| Crystal | Space group | Case | Method | Remark | Result |
|---|---|---|---|---|---|
| KTaO3 | #221 | cleavage along the (100) plane, cubic perovskite phase, separation between atomic layers spaced 2.00 Å, K/O outer layer on one fracture face and Ta/O outer layer on the other | DFT (r2SCAN) | may depend on the slab's thickness | largest local moment μ_max in the unrelaxed, widely separated halves 0.31 Bohr magnetons |
| W2N | #141 | free-standing (101) nanofilm (thickness 1.13 nm), 18 atomic layers thick, W termination on both surfaces, each cut 0.94 Å above the underlying N/W plane | DFT (r2SCAN) | magnetic here, unlike the bulk, perhaps spuriously; functionals differ widely on its moments | max. site magnetic moment 0.39 Bohr magnetons; algebraically smallest magnetic moment on any atom (largest moment defined as positive) -0.06 Bohr magnetons; signed sum of atomic magnetic moments in the 18-atom cell 0.76 Bohr magnetons |
| SiO2 | #152 | cleavage along the (01-12) plane, low quartz, separated between planes spaced 0.23 Å, outermost atoms O on one surface and Si on the other | DFT (r2SCAN) | the indices depend on the axes' setting, which may be turned 180° about c from the usual one | largest magnetic moment on any atom after rigid separation by 1.4 Å 0.37 Bohr magnetons; largest magnetic moment on any atom after rigid separation by 2.6 Å 0.70 Bohr magnetons; largest magnetic moment on any atom after rigid separation by 3.6 Å 0.72 Bohr magnetons |
| TaN | #225 | free-standing [110] nanowire (d = 0.78 nm), 14-atom Ta7N7 repeat unit | DFT (r2SCAN) | magnetic here, unlike the bulk, perhaps spuriously | max. site magnetic moment 0.41 Bohr magnetons; algebraically smallest magnetic moment on any atom (largest moment defined as positive) -0.02 Bohr magnetons; signed sum of atomic magnetic moments in the 14-atom cell 0.86 Bohr magnetons |
| Ta2N | #164 | free-standing [0001] nanowire (d = 1.02 nm), 30-atom Ta20N10 repeat unit | PBEsol on rescaled r²SCAN geometries | functionals differ widely on its moments | max. site magnetic moment 0.07 Bohr magnetons; algebraically smallest magnetic moment on any atom (largest moment defined as positive) -0.01 Bohr magnetons; signed sum of atomic magnetic moments in the 30-atom cell 0.40 Bohr magnetons |
| Ni | #225 | free-standing [110] nanowire (d = 0.46 nm), 4 atoms/cell | RPBE on rescaled PBEsol geometries | - | max. site magnetic moment 0.88 Bohr magnetons; algebraically smallest magnetic moment on any atom (largest moment defined as positive) 0.82 Bohr magnetons; signed sum of atomic magnetic moments in the 4-atom cell 3.40 Bohr magnetons |
| Mo | #229 | (100) cleavage through a layer of substitutional As on Mo sites, As areal density 2.52 nm⁻², i.e. 1 per 4 in-plane primitive cells, uncharged cell, interlayer spacing 1.58 Å at the cut | DFT (r2SCAN) | r2SCAN probably overstates the clean faces' magnetism | largest magnetic moment on any atom after rigid separation by 2.2 Å 0.64 Bohr magnetons; largest local moment μ_max in the unrelaxed, widely separated halves 0.68 Bohr magnetons |